DFT results

transition-state theory on r2SCAN+rVV10 gives the reaction Ru(tmm)(CO)3 → Ru(tmm)(CO)2* + CO* (Ru(tmm)(CO)3 = tricarbonyl(trimethylenemethane)ruthenium) at a full inhibitor layer of (dimethylamino)dimethyl(octyl)silane (bound by SiMe2(nOct)(NMe2) → SiC12H28N* + ½ H2; 1.3 per nm²), less one molecule per cell, on bare Cu(111) (1.48 nm² cell, gas at 10 Pa) (remark: not checked against measurements; with estimated vibrations) an Arrhenius activation energy of the reaction from the adsorbed state at 250 °C of 0.42 eV, a log10 of the prefactor of the reaction from the adsorbed state in s⁻¹ at 250 °C of 13.1, a log k (base 10, k in s⁻¹) for the surface reaction from the adsorbed state at 250 °C of 9.0, a common logarithm of the rate coefficient for the reverse process (per second) at 250 °C of 5.0 and a log10 of the site-normalized forward reaction rate in s⁻¹ at 250 °C, treating the reaction as irreversible of 4.2. transition-state theory on ωB97M-V//r2SCAN+rVV10 predicts that the reaction [C6H6N]* + HfCl4 → Cl* + [C6H6N]HfCl3 at a full inhibitor layer of aniline (bound by aniline → C6H6N* + H*; 2.7 per nm²) on Al2O3 (amorphous, bare surface) (1.11 nm² cell, gas at 10 Pa) (remark: not checked against measurements; from a constrained structure, not a true saddle; one patch of a glass that a learned potential made; the products lie above the transition state; with estimated vibrations) has an Arrhenius activation energy of the reaction from the adsorbed state at 250 °C of 0.79 eV, a log k (base 10, k in s⁻¹) for the surface reaction from the adsorbed state at 250 °C of 5.5 and a log10 of the reactive sticking coefficient at 250 °C of -2.1. transition-state theory on optB88-vdW//r2SCAN+rVV10 predicts that the reaction [C6H6N]* + HfCpCl3 → Cl* + [C6H6N]Hf(C5H5)Cl2 (HfCpCl3 = trichloro(cyclopentadienyl)hafnium) at a full inhibitor layer of aniline (bound by aniline + OH* → C6H6N* + H2O; 4.2 per nm²) on amorphous HfO2 with 6.7 OH per nm² (1.19 nm² cell, gas at 10 Pa) (remark: not checked against measurements; one patch of a glass that a learned potential made; with estimated vibrations) has an Arrhenius activation energy of the reaction from the adsorbed state at 250 °C of 1.32 eV, a log k (base 10, k in s⁻¹) for the surface reaction from the adsorbed state at 250 °C of -1.6, a common logarithm of the rate coefficient for the reverse process (per second) at 250 °C of -1.2, an Ea for desorption of the gaseous product (Arrhenius, 250 °C) of 0.99 eV, a common logarithm of k_des in s⁻¹ for the volatile product at 250 °C of 10.6 and a log10 of the reactive sticking coefficient at 250 °C of -13.2. transition-state theory on ωB97M-V//r2SCAN+rVV10 predicts that the reaction Mo(NMe2)2(NMe2·H)* + H2 → MoH(NMe2)(NMe2·H)* + HNMe2 on amorphous Ta2O5 with 4.7 OH per nm², carrying the product of O-H* + Mo(NMe2)4 → O-Mo(NMe2)3* + HNMe2 (with further changes of bonds) (1.27 nm² cell, gas at 10 Pa) (remark: not checked against measurements; one patch of a glass that a learned potential made; the precursor's own reaction is doubtful; the slab has a lower form) has an Arrhenius activation energy of the reaction from the adsorbed state at 250 °C of 1.14 eV, a log k (base 10, k in s⁻¹) for the surface reaction from the adsorbed state at 250 °C of 0.1, a common logarithm of the rate coefficient for the reverse process (per second) at 250 °C of 2.9, an Ea for desorption of the gaseous product (Arrhenius, 250 °C) of 0.70 eV, a common logarithm of k_des in s⁻¹ for the volatile product at 250 °C of 10.7 and a log10 of the reactive sticking coefficient at 250 °C of -12.8. transition-state theory on rev-vdW-DF2//r2SCAN+rVV10 predicts that the reaction O-H* + Cu(hfac)2 → O-Cu(hfac)* + Hhfac (Cu(hfac)2 = bis(hexafluoroacetylacetonato)copper) at a full inhibitor layer of (dimethylamino)trimethylsilane (bound by SiMe3(NMe2) + H* → SiC3H9* + C2H7N; 2.8 per nm²) on a-SiO2 with an OH site density of 4.1 sites/nm² (1.45 nm² cell, gas at 10 Pa) (remark: not checked against measurements; crowded by its periodic images; one patch of a glass that a learned potential made; the slab has a lower form; with estimated vibrations) has an Arrhenius activation energy of the reaction from the adsorbed state at 250 °C of 2.17 eV and a log k (base 10, k in s⁻¹) for the surface reaction from the adsorbed state at 250 °C of -9.2. transition-state theory on optB88-vdW//r2SCAN+rVV10 gives the reaction Hf(NMe2)4 → C8H23HfN4* + H* (by C-H scission; Hf(NMe2)4 = tetrakis(dimethylamido)hafnium) at a full inhibitor layer of (dimethylamino)dimethyl(octyl)silane (bound by SiMe2(nOct)(NMe2) → SiC12H28N* + ½ H2; 1.9 per nm²), less one molecule per cell, on Ru(0001) (clean surface) (1.57 nm² cell, gas at 10 Pa) (remark: not checked against measurements; an unconfirmed saddle; the inhibitors move aside, over an unknown barrier; the reference layer relaxed to a lower form; with estimated vibrations) an Arrhenius activation energy of the reaction from the adsorbed state at 250 °C of 0.60 eV, a log k (base 10, k in s⁻¹) for the surface reaction from the adsorbed state at 250 °C of 2.8, a common logarithm of the rate coefficient for the reverse process (per second) at 250 °C of 10.1 and a log10 of the reactive sticking coefficient at 250 °C of -5.0. transition-state theory on r2SCAN+rVV10 predicts that the reaction [C4H10Si]H* + HfCl4 → [C4H10Si]HfCl3* + HCl at a full inhibitor layer of butylsilane (bound by SiH3(nBu) → SiC4H11* + ½ H2; 4.7 per nm²), less one molecule per cell, on W(110) (clean surface) (1.48 nm² cell, gas at 10 Pa) (remark: not checked against measurements; from a constrained structure, not a true saddle; the reference layer relaxed to a lower form; the top may be a constrained point on the way into the layer; with estimated vibrations) has an Arrhenius activation energy of the reaction from the adsorbed state at 250 °C of 0.54 eV, a log10 of the prefactor of the reaction from the adsorbed state in s⁻¹ at 250 °C of 11.6, a log k (base 10, k in s⁻¹) for the surface reaction from the adsorbed state at 250 °C of 6.4 and a log10 of the reactive sticking coefficient at 250 °C of -5.0. transition-state theory on optB88-vdW//r2SCAN+rVV10 gives the reaction HfCp(NMe2)3 → Hf(C5H5)(NMe2)2* + NMe2* (HfCp(NMe2)3 = (cyclopentadienyl)tris(dimethylamido)hafnium) on bare cubic TaN(100), distorted (1.54 nm² cell, gas at 10 Pa) (remark: r2SCAN+rVV10 missed its lab check on sticking probabilities; a structure isn't fully relaxed; includes a rearrangement of the surface; its electronic state is in doubt; the ideal slab's distortion is peculiar to this cell) an Arrhenius activation energy of the reaction from the adsorbed state at 250 °C of 0.50 eV and a log k (base 10, k in s⁻¹) for the surface reaction from the adsorbed state at 250 °C of 8.5. transition-state theory on optB88-vdW//r2SCAN+rVV10 predicts that the reaction [C4H11O3Si]* + Mo(CO)6 → [C4H11O3Si]Mo(CO)5* + CO at a full inhibitor layer of butyltrihydroxysilane (bound by Si(nBu)(OH)3 → SiC4H11O3* + ½ H2; 5.6 per nm²) on TiN(100) (clean surface) (1.78 nm² cell, gas at 10 Pa) (remark: not checked against measurements; from a constrained structure, not a true saddle; with estimated vibrations) has an Arrhenius activation energy of the reaction from the adsorbed state at 250 °C of 6.59 eV, a log k (base 10, k in s⁻¹) for the surface reaction from the adsorbed state at 250 °C of -52.9 and a log10 of the reactive sticking coefficient at 250 °C of -66.2. transition-state theory on r2SCAN+rVV10 predicts that the reaction Ru(EtCp)* + H2 → RuH(EtCp)* + H* (with that H on an atom that held the fragment) on Cu2O(100) with 5.6 bridging OH per nm² (a model of copper's native oxide), carrying the product of O-H* + Ru(EtCp)(dmpd) → O-Ru(EtCp)* + Hdmpd (1.43 nm² cell, gas at 10 Pa) (remark: not checked against measurements; the precursor's own reaction is doubtful) has an Arrhenius activation energy of the reaction from the adsorbed state at 250 °C of 0.94 eV, a log10 of the prefactor of the reaction from the adsorbed state in s⁻¹ at 250 °C of 10.9, a log k (base 10, k in s⁻¹) for the surface reaction from the adsorbed state at 250 °C of 1.9, a common logarithm of the rate coefficient for the reverse process (per second) at 250 °C of 3.9 and a log10 of the site-normalized forward reaction rate in s⁻¹ at 250 °C, treating the reaction as irreversible of -5.9. transition-state theory on ωB97M-V//r2SCAN+rVV10 gives the reaction O-H* + Ru(tmm)(CO)3 → O-Ru(CO)3(tmm·H)* (Ru(tmm)(CO)3 = tricarbonyl(trimethylenemethane)ruthenium) on GaN(0001) with every outermost Ga atom capped, 75% by OH and 25% by H2O (1.05 nm² cell, gas at 10 Pa) (remark: r2SCAN+rVV10 missed its lab check on sticking probabilities; other bonds change too; the polar slab has an unscreened field; the slab has a lower form; with estimated vibrations) an Arrhenius activation energy of the reaction from the adsorbed state at 250 °C of 1.19 eV, a log k (base 10, k in s⁻¹) for the surface reaction from the adsorbed state at 250 °C of 0.5 and a log10 of the site-normalized forward reaction rate in s⁻¹ at 250 °C, treating the reaction as irreversible of -8.3. transition-state theory on rev-vdW-DF2//r2SCAN+rVV10 gives the reaction Mo(PhEt)2 → C16H19Mo* + H* (by C-H scission; Mo(PhEt)2 = bis(ethylbenzene)molybdenum) on Co(0001) (clean surface) (1.47 nm² cell, gas at 10 Pa) (remark: this method missed its lab check on sticking probabilities; a higher saddle may lie on the way; a lower path may exist; the adsorbed molecule has a nearly broken bond; with estimated vibrations) an Arrhenius activation energy of the reaction from the adsorbed state at 250 °C of 0.33 eV and a log k (base 10, k in s⁻¹) for the surface reaction from the adsorbed state at 250 °C of 9.0. transition-state theory on ωB97M-V//r2SCAN+rVV10 gives the reaction O-H* + HfCp(NMe2)3 → O-Hf(C5H5)(NMe2)2* + HNMe2 (HfCp(NMe2)3 = (cyclopentadienyl)tris(dimethylamido)hafnium) on 4H-SiC(0001) surface with one OH group bonded to each topmost Si (0.98 nm² cell, gas at 10 Pa) (remark: r2SCAN+rVV10 missed its lab check on sticking probabilities; a higher saddle may lie on the way; on the hexagonally stacked one of this polytype's two terraces) an Arrhenius activation energy of the reaction from the adsorbed state at 250 °C of 0.21 eV, a log k (base 10, k in s⁻¹) for the surface reaction from the adsorbed state at 250 °C of 9.5 and a log10 of the reactive sticking coefficient at 250 °C of -2.3. transition-state theory on rev-vdW-DF2//r2SCAN+rVV10 predicts that the reaction Ru(EtCp)* + H2 → RuH* + EtCpH on AlN(0001), with NH2 on three in four of the top Al atoms and NH3 on the rest, carrying the product of N-H* + Ru(EtCp)(dmpd) → N-Ru(EtCp)* + Hdmpd (1.00 nm² cell, gas at 10 Pa) (remark: not checked against measurements; a lower path may exist; a structure isn't fully relaxed; the polar slab has an unscreened field; the precursor's own reaction is doubtful; the saddle covers only part of the step; the saddle may be that of another motion) has an Arrhenius activation energy of the reaction from the adsorbed state at 250 °C of 2.07 eV, a log k (base 10, k in s⁻¹) for the surface reaction from the adsorbed state at 250 °C of -8.1, a common logarithm of the rate coefficient for the reverse process (per second) at 250 °C of 6.4 and a log10 of the site-normalized forward reaction rate in s⁻¹ at 250 °C, treating the reaction as irreversible of -14.5. transition-state theory on rev-vdW-DF2//r2SCAN+rVV10 predicts that the reaction RuCp2 → C10H9Ru* + H* (by C-H scission; RuCp2 = bis(cyclopentadienyl)ruthenium) on TiC(100) (clean surface) (1.21 nm² cell, gas at 10 Pa) (remark: this method missed its lab check on sticking probabilities) has an Arrhenius activation energy of the reaction from the adsorbed state at 250 °C of 0.82 eV, a log k (base 10, k in s⁻¹) for the surface reaction from the adsorbed state at 250 °C of 4.3, a common logarithm of the rate coefficient for the reverse process (per second) at 250 °C of -1.7 and a log10 of the site-normalized forward reaction rate in s⁻¹ at 250 °C, treating the reaction as irreversible of -2.9. transition-state theory on r2SCAN+rVV10 gives the reaction [C4H9S]* + Si(NCO)4 → NCO* + [C4H9S]Si(NCO)3 at a full inhibitor layer of butanethiol (bound by BuSH → C4H9S* + ½ H2; 5.9 per nm²) on Mo(110) (clean surface) (1.54 nm² cell, gas at 10 Pa) (remark: not checked against measurements; from a constrained structure, not a true saddle; the top may be a constrained point on the way into the layer; with estimated vibrations) an Arrhenius activation energy of the reaction from the adsorbed state at 250 °C of 2.13 eV, a log10 of the prefactor of the reaction from the adsorbed state in s⁻¹ at 250 °C of 7.6, a log k (base 10, k in s⁻¹) for the surface reaction from the adsorbed state at 250 °C of -13.0, a common logarithm of the rate coefficient for the reverse process (per second) at 250 °C of 3.9 and a log10 of the reactive sticking coefficient at 250 °C of -26.9. transition-state theory on rev-vdW-DF2//r2SCAN+rVV10 predicts that the reaction Ru(EtCp)* + H2 → RuH* + EtCpH on amorphous TiO2 with 4.1 OH per nm², carrying the product of O-H* + Ru(EtCp)(NC4H4) → O-Ru(EtCp)* + pyrrole (1.46 nm² cell, gas at 10 Pa) (remark: not checked against measurements; from a constrained structure, not a true saddle; one patch of a glass that a learned potential made; with estimated vibrations) has an Arrhenius activation energy of the reaction from the adsorbed state at 250 °C of 1.57 eV, a log k (base 10, k in s⁻¹) for the surface reaction from the adsorbed state at 250 °C of -0.7 and a log10 of the reactive sticking coefficient at 250 °C of -15.2. transition-state theory on HSE06-D3(BJ)//r2SCAN+rVV10 gives the reaction Ru(PhEt)(Et-chd·H)* + H2 → RuH(PhEt)* + Et-chd·H2 on β-Si3N4(0001) with 6.0 OH and 6.0 NH per nm², carrying the product of O-H* + Ru(PhEt)(Et-chd) → O-Ru(PhEt)(Et-chd·H)* (1.50 nm² cell, gas at 10 Pa) (remark: not checked against measurements; a lower path may exist; the slab has a lower form) an Arrhenius activation energy of the reaction from the adsorbed state at 250 °C of 0.68 eV, a log k (base 10, k in s⁻¹) for the surface reaction from the adsorbed state at 250 °C of 4.1, a common logarithm of the rate coefficient for the reverse process (per second) at 250 °C of 12.7 and a log10 of the reactive sticking coefficient at 250 °C of -8.5. transition-state theory on r2SCAN+rVV10 gives the reaction [C4H9S]* + Hf(NMe2)4 → NMe2* + [C4H9S]Hf(NMe2)3 (Hf(NMe2)4 = tetrakis(dimethylamido)hafnium) at a full inhibitor layer of butanethiol (bound by BuSH → C4H9S* + H*; 4.4 per nm²), less one molecule per cell, on unpassivated (010)-oriented NiSi (Pnma axes, with b the smallest lattice constant) (1.13 nm² cell, gas at 10 Pa) (remark: not checked against measurements; crowded by its periodic images; from a constrained structure, not a true saddle; the reference layer relaxed to a lower form; the slab has a lower form; with estimated vibrations) an Arrhenius activation energy of the reaction from the adsorbed state at 250 °C of 1.83 eV, a log10 of the prefactor of the reaction from the adsorbed state in s⁻¹ at 250 °C of 8.2 and a log k (base 10, k in s⁻¹) for the surface reaction from the adsorbed state at 250 °C of -9.4.